Calculated properties

LAK on r2SCAN geometries run on Ga-Zn-O in the amorphous phase (Ga:Zn at. ratio 1:1), H atom (of a hydroxyl; nearest O at 0.970 and 2.39 Å; its O has Ga at 1.91 Å (which has 5 O), Zn at 1.97 Å (3 O)) at interstitial H (charge -1; as a hydroxyl; nearest metals Ga at 2.4 Å, Zn at 2.4 Å, Zn at 2.7 Å, Zn at 3.1 Å and Zn at 3.2 Å) (remark: such values missed their lab check, which had only other elements; a learned potential made the glass; metals trap two of the electrons, and in HSE06 such forms are almost never as stable as charge +1; includes a lasting rearrangement of the glass) finished: ²H quadrupole coupling constant C_Q = 0.285 MHz, ηQ = 0.09